DFT results

Calculations on the (1 0 0) face of Ti2WB2 (titanium tungsten boride) (space group P4/mbm, #127) (6.0 Å thick film) with PET-OMat-S (machine-learned potential) yield a surface energy of 3.2 J/m². With r2SCAN meta-GGA, we obtain for the (1 0 0) face of CaZn3Ge2 (calcium zinc germanide) (space group C2/m, #12) (7.2 Å thick film) a surface energy of 0.8 J/m². With r2SCAN meta-GGA, we obtain for the (100) surface of CaAg2Ga (space group Pnma) (7.7 Å film) a surface energy of 1.0 J/m². Calculations on a (0 0 1)-oriented intermetallic BaAgSn surface (space group P2_13, #198) (7.3 Å thick film) with SevenNet-0 (machine-learned potential) yield a surface energy of 0.3 J/m². With HISS+SOC, we obtain for the (110) surface of La2AuGe (space group Fm-3m) (10.5 Å film) (remark: doubtful: it includes the strain energy of another functional's geometry) a surface energy of 0.8 J/m². Calculations on a (1 1 0)-oriented intermetallic Sr2Zn3 surface (space group Cmce, #64) (9.9 Å thick film) with DFT (PBEsol) yield a surface energy of 0.7 J/m². Calculations on a (1 0 0)-oriented intermetallic PtAgCu2 surface (space group I4/mmm, #139) (6.0 Å thick film) with DFT (PBEsol) yield a surface energy of 1.7 J/m². Calculations on the (1 1 1) face of Rb2ZrBr6 (rubidium zirconium bromide) (space group Fm-3m, #225) (12.3 Å thick film) with HISS (remark: doubtful: it includes the strain energy of another functional's geometry) yield a surface energy of 0.0 J/m². With DFT (PBEsol), we obtain for a (1 0 1)-oriented intermetallic VNi8 surface (space group I4/mmm, #139) (9.4 Å thick film) a surface energy of 2.9 J/m². With HSE12s, we obtain for the (1 0 0) face of TiW3N4 (titanium tungsten nitride) (space group Imm2, #44) (4.3 Å thick film) (remark: doubtful: it includes the strain energy of another functional's geometry) a surface energy of 3.0 J/m². Calculations on a (0 1 0)-oriented rubidium superoxide surface (space group C2/c, #15) (6.8 Å thick film) with DFT (PBEsol) yield a surface energy of 0.2 J/m². With r²SCAN+D3(BJ)-ATM, we obtain for the (11-20) face of MgSc2N (magnesium scandium nitride) (space group P6_3/mmc, #194) (6.4 Å thick film) (remark: doubtful: it includes the strain energy of another functional's geometry) a surface energy of 1.5 J/m².